Simulation summary

| Crystal | Method | Remark | ΔE‡ for passage through the sheet from the most stable site [eV] |
|---|---|---|---|
| one Mn atom on free-standing pristine monolayer 1T-PtSe2 | RPBE on r2SCAN+rVV10 geometries | not checked against measurements; may not be converged; assumes that the spin changes freely | 1.38 |
| single Re adatom on a free-standing pristine 1H-WS2 monolayer | r2SCAN+rVV10 | not checked against measurements; assumes that the spin changes freely; a lower state that displaces an atom of the sheet isn't counted | 2.33 |
| Hf (single atom) / free-standing pristine 1L GaS | HSE06+rVV10 on r2SCAN+rVV10 geometries | not checked against measurements; the highest hop lies on one face, not in the crossing; a lower state that displaces an atom of the sheet isn't counted | 1.90 |
| one Sn atom on free-standing pristine monolayer 1T-PtSe2 | rev-vdW-DF2 on r2SCAN+rVV10 geometries | not checked against measurements | 1.99 |
| Ta (single atom) / free-standing pristine 1L GaSe | HSE06+rVV10 on r2SCAN+rVV10 geometries | not checked against measurements; the highest hop lies on one face, not in the crossing; a lower state that displaces an atom of the sheet isn't counted | 3.31 |
| one Mg atom on free-standing monolayer 1T-SnS2 with one S vacancy in the upper face | rev-vdW-DF2 on r2SCAN+rVV10 geometries | not checked against measurements; a lower state that displaces an atom of the sheet isn't counted | 2.10 |
| one Re atom on free-standing monolayer h-BN with a single B vacancy whose 3 rim atoms are replaced by O | RPBE on r2SCAN+rVV10 geometries | not checked against measurements; the top is a crossing of two electronic states; assumes that the spin changes freely | 2.07 |
| single Cu adatom on a free-standing pristine 1H-MoTe2 monolayer | RPBE on r2SCAN+rVV10 geometries | not checked against measurements | 0.79 |
| one Mo atom on free-standing monolayer 1H-TaS2 with one S vacancy in the upper face | rev-vdW-DF2 | not checked against measurements | 2.23 |
| Zn adatom on a free-standing 1T-SnS2 monolayer containing a single top-layer S vacancy | rev-vdW-DF2 on r2SCAN+rVV10 geometries | not checked against measurements; may not be converged; a lower state that displaces an atom of the sheet isn't counted | 1.80 |
| single Al atom on freestanding graphene with a four-atom vacancy (one C atom and its three neighbours missing) | rev-vdW-DF2 on r2SCAN+rVV10 geometries | not checked against measurements; leaving the opening costs more; this method shows no barrier at that structure | -0.03 |
| one Sc atom on a substrate-free GaS single layer with an isolated S vacancy in the uppermost S plane | r2SCAN+rVV10 | not checked against measurements; leaving the opening costs more | 2.67 |
| Rh adatom on a free-standing 1T-SnS2 monolayer containing a single top-layer S vacancy | rev-vdW-DF2 on r2SCAN+rVV10 geometries | not checked against measurements | 2.36 |
| one Ni atom on free-standing monolayer 1T-PtSe2 with one Pt vacancy | r2SCAN+rVV10 | not checked against measurements; a much deeper state that heals the lattice may be missing; a lower state that displaces an atom of the sheet isn't counted | 1.50 |
| lone indium atom on a free-standing one-layer 1T-PtSe2 membrane with two Se vacancies, one in each face and as near each other as possible | RPBE on r2SCAN+rVV10 geometries | not checked against measurements; may not be converged; leaving the opening costs more | 0.91 |
| Ir single atom + 2 V_S2 (adjacent columns) in free-standing 1H-MoS2 monolayer | RPBE on r2SCAN+rVV10 geometries | not checked against measurements; assumes that the spin changes freely; leaving the opening costs more | 0.87 |